[rev-vdW-DF2] KSbSn [P6_3mc]: energy of formation = -0.36 eV/atom
[DFT (PBEsol)] P2Pd2Sr [I4/mmm] (remark: without LO-TO splitting): top optical phonon = 371 cm-1